Simulation summary

With r2SCAN+rVV10, we obtain for Zr$_4$NiGa (#97) a density of states N(E) averaged over approximately E$_F$ ± 0.2 eV of 1.032 states/eV per atom.

With HISS, we obtain for substitutional Fe on the Ni site in HoNi₄Au (F-43m) (with 25% iron) a density of states N(E) averaged over approximately E$_F$ ± 0.4 eV of 0.352 states/eV per atom, a spin polarization near E$_F$ of 3.12 %, a net spin magnetization integrated over the cell of 8.601 μB and a largest on-site spin moment of 3.888 μB.

Calculations on the neutral point defect Ga$_{\mathrm{Pd}}$ in Ca$_2$Pd$_3$Ga (#166) (24-atom cell) with LAK yield a density of states N(E) averaged over approximately E$_F$ ± 0.4 eV of 0.383 states/eV per atom.

With r2SCAN+SOC, we obtain for Ca$_2$IrNi$_4$Sb$_3$ (#21) a density of states N(E) averaged over approximately E$_F$ ± 0.4 eV of 0.790 states/eV per atom.

Calculations on SrAsP$_2$ (#2) with SOGGA11-X yield a theoretical electronic band gap of 2.72 eV.

Calculations on a (110) film of TiTa2Ru4Al (about 9 Å thick, with Ga for the outermost Al) with HISS yield a density of states N(E) averaged over approximately E$_F$ ± 0.2 eV of 0.255 states/eV per atom.

With mBEEF, we obtain for the neutral point defect V$_{\mathrm{Sc}}$ (site 1 of 2) in ScAuGa (#187) (36-atom cell, from the pure elements) (remark: doubtful: it includes the strain energy of another functional's geometry) a ΔE$_f$ of 2.78 eV.

Calculations on SiGeBi$_6$O$_{14}$ (#5) with GGA-PBEsol yield a density of states N(E) averaged over approximately E$_F$ ± 0.4 eV of 0.281 states/eV per atom.

Calculations on DyNiIn2 (Cmcm) with MS-PBEl yield a magnetic moment per atom of 1.19 μB per atom.

With GGA-PBEsol, we obtain for InGaZnO$_4$ (indium gallium zinc oxide) (#160) a volume of 11.7 Å^3/atom.

Calculations on the (100) Al$_5$P$_2$Sb$_3$ surface (#119) (8.3 Å film) with r2SCAN+rVV10+SOC (remark: doubtful: it includes the strain energy of another functional's geometry) yield a γ$_{surf}$ of 0.80 J/m2.

Calculations on TiIrP (#157) with r²SCAN yield a unit-cell parameter a of 6.235 Å and a lattice parameter c of 3.738 Å.